1. GeS₂ [No. 122], Si_Ge defect, 1/16 substitution: GGA-PBEsol calculated width of the largest electronic gap close to EF 2.348 eV, calculated energy separation between the highest filled and lowest empty states 2.348 eV; vs expt.: undoped GeS2 (amorphous): optical gap 3.15 eV
2. (010) TiW₂NbO₈ surface [No. 44], t_film = 3.4 Å: PBEsol+DMFT maximum dynamically screened moment of a d shell in the paramagnetic state 0.461 μB, largest instantaneous d-shell moment m_inst 1.414 μB, quasiparticle mass enhancement 1.244
3. (100) CdHg₄Se₄Te surface [No. 119], t_film = 8.8 Å: vdW-DF-cx ionization energy 5.27 eV
4. tetragonal VIr, Mo_V defect, 1/16 substitution: r²SCAN+SOC (remark: doubtful: it includes the strain energy of another functional's geometry) substitution energy 0.53 eV